compound  symmetry  method  bulk modulus [GPa]
Cd3In3Bi3SeS2  Cm  PET-OMat-S (machine-learned potential)  34